We ran HSE06 on r2SCAN geometries on an O atom (bonded to 3 Ga; 3.50 Å from the defect) at interstitial H (charge +1; as a hydroxyl; nearest metals In at 2.4 Å, In at 2.4 Å, In at 3.0 Å, Ga at 3.1 Å and Ga at 3.1 Å) in amorphous In-Ga oxide (In:Ga = 2:1) (remark: such values missed their lab check; a learned potential made the glass) and found that its ¹⁷O C_Q is 7.21 MHz. When an O atom (bonded to 1 In and 2 Ga; 2.62 Å from the defect) at interstitial H (charge -1; as H on metal; nearest metals In at 1.8 Å, In at 2.0 Å, Ga at 2.7 Å, Ga at 2.9 Å and Ga at 3.0 Å) in amorphous In-Ga-O with In:Ga = 1:2 is calculated with DFT (r2SCAN) (remark: such values missed their lab check; a learned potential made the glass; usually not the lowest form at this charge), the ¹⁷O C_Q is 4.41 MHz and the electric field gradient asymmetry parameter is 0.73. When an O atom (bonded to 2 Ga and 1 Zn; 3.22 Å from the defect) at interstitial H (charge -1; as a hydroxyl; nearest metals Ga at 2.4 Å, Zn at 2.5 Å, Zn at 3.1 Å, Ga at 3.1 Å and Zn at 3.2 Å) in amorphous Ga-Zn-O with Ga:Zn = 2:1 is calculated with DFT (r2SCAN) (remark: such values missed their lab check; a learned potential made the glass; it may ionize in a larger cell; metals trap two of the electrons), the ¹⁷O C_Q is 4.55 MHz and the electric field gradient asymmetry parameter is 0.71. When an O atom (bonded to 2 In and 1 Ga at 1.86 to 2.18 Å) in amorphous In-Ga-O with In:Ga = 1:5 (defect-free, melt-quenched sample 5) is calculated with LAK on r2SCAN geometries (remark: such values missed their lab check; a learned potential made the glass), the ¹⁷O C_Q is 3.48 MHz.